We ran r2SCAN with HSE06 band edges on Cu2MgSiSeS3 in Cm and found that its p-type limit of E_F − E_V is 0.13 eV and its n-type Fermi-level limit below the conduction band edge is 1.65 eV. When a Ge antisite on the Cd site (Ge_Cd) in cadmium germanium nitride (CdGeN2) in I-42d is calculated with DD-RSH-CAM (remark: further charges may be stable), the (+2/+1) defect level above the top of the valence band is 2.18 eV, the (+2/+1) defect level below the bottom of the conduction band is 0.06 eV, the (+1/0) defect level above the top of the valence band is 2.23 eV and the (+1/0) defect level below the bottom of the conduction band is 0.02 eV. We ran r2SCAN with HSE06 band edges on a vacancy on the O sublattice (V_O) in BaPr2Sc2O7 (barium praseodymium scandium oxide) in P42/mnm (site 8j at 0.31 0.31 0.29, in the growth that favours it most) (remark: further charges may be stable) and found that its formation energy at the VBM for charge state +2 is -6.54 eV, its formation energy at the VBM for charge state +1 is -3.48 eV and its formation energy at the VBM for charge state 0 is 0.49 eV. We ran hybrid DFT (HSE06) on the (11-1) facet of Ag2ZnMnO4 (silver zinc manganese oxide) in P2/m (terminated by O over O and Ag2ZnMn, from the bulk band edges) and found that its ionization energy is 5.97 eV. When the Si-Sc pair (Si_Hf–Sc_Hf) in monoclinic hafnium(IV) oxide in P21/c is calculated with DFT (r2SCAN) (remark: some electrons of Sc_Hf–Si_Hf(-3) may be the host's own; some electrons of Si_Hf(-2) may be the host's own), the pair binding energy (energy released on pairing) for Sc_Hf (q = -1) + Si_Hf (q = -2) -> (Sc_Hf–Si_Hf) (q = -3) is -0.14 eV. We ran r2SCAN+rVV10 with HSE06 band edges on a N substitutional on S (N_S) in barium hexathiodiphosphate(IV) (Ba2P2S6) in P21/c (site 4e at 0.14 0.21 0.96) and found that its zero-phonon line energy E_ZPL for capture of an electron by the defect with charge 0 is 2.98 eV, its reorganization energy for electron capture by the q = 0 defect is 1.01 eV, its average vibrational quantum for electron capture by a centre of charge 0 is 44 meV, its classical energy barrier to non-radiative electron capture by the defect in charge state 0 is 0.95 eV, its luminescence band maximum for radiative capture of an electron by the defect with charge 0 is 1.96 eV and its emission FWHM at 300 K for electron capture in charge state 0 is 0.60 eV. We ran r2SCAN+rVV10 with HSE06 band edges on an Ag antisite on the Nb site (Ag_Nb) in Ag3NbSe2S2 in Cmm2 (in the growth that favours it most) (remark: further charges may be stable) and found that its formation energy (E_F = E_g/2) is 2.24 eV. We ran r2SCAN with HSE06 band edges on a Sc substitutional on Hf (Sc_Hf) in caesium hexafluorohafnate (Cs2HfF6) in P-3m1 (remark: further charges may be stable) and found that its (0/-1) defect level above the top of the valence band is 3.51 eV and its (0/-1) defect level below the bottom of the conduction band is 6.07 eV. When stannite copper manganese tin selenide(110) (terminated by Cu2Se1.5 (out of Cu2Se2) over MnSnSe2, from the bulk band edges) is calculated with hybrid DFT (HSE06), the electron affinity is 5.18 eV. We ran r2SCAN with HSE06 band edges on Si on B's site in MgB4 in Pnma (site 4c at 0.05 0.25 0.65, in the growth that favours it most) (remark: further charges may be stable) and found that its formation energy at the VBM for charge state +1 is 1.92 eV. We ran r2SCAN+rVV10 with HSE06 band edges on a native Sr interstitial (Sr_i) in BaSr2As2 (barium strontium arsenide) in P-3m1 (in the growth that favours it most) (remark: further charges may be stable) and found that its formation energy (E_F = E_g/2) is 0.50 eV. We ran hybrid DFT (HSE06) on Cl migration by the interstitial mechanism in Ga2O3 in C2/m (β-phase, charge -1) and found that its barrier to migration in the [0 1 0] direction is 0.24 eV.